Q: What does r2SCAN+SOC give for tetragonal ClPrTe (space group No. 129) (remark: The undoped crystal's own electrons and holes change the coefficient by 10 μV/K or more up to 10¹⁸ per cm³ at 600 K and up to 10¹⁹ at 900 K, and the second set's often at heavier doping and lower temperature too. Those values hang on the gap, and on giving electrons and holes the same relaxation time. r2SCAN usually makes a gap too narrow. In the DFT code and without spin-orbit coupling, HSE06 gives these bands a gap of 1.01 eV)?
A: The Seebeck coefficient along a at zero doping and T = 300 K is 82 uV/K, the Seebeck coefficient along a at zero doping and T = 600 K is -4 uV/K, the Seebeck coefficient along a at zero doping and T = 900 K is -40 uV/K, the thermoelectric power of the undoped crystal parallel to the c axis at room temperature is -443 uV/K, the thermoelectric power of the undoped crystal parallel to the c axis at 600 K is -236 uV/K and the thermoelectric power of the undoped crystal parallel to the c axis at 900 K is -154 uV/K.

Task: estimate the HSE06+SOC result for LaY2In3Te6 (space group C2/m).
Answer: intrinsic Seebeck coefficient along the direction of highest electrical conductivity at room temperature 41 uV/K, intrinsic Seebeck coefficient along the direction of highest electrical conductivity at 600 K 9 uV/K, intrinsic Seebeck coefficient along the direction of highest electrical conductivity at 900 K -1 uV/K, intrinsic Seebeck coefficient along the second most conductive axis at room temperature 433 uV/K, intrinsic Seebeck coefficient along the second most conductive axis at 600 K 249 uV/K and intrinsic Seebeck coefficient along the second most conductive axis at 900 K 200 uV/K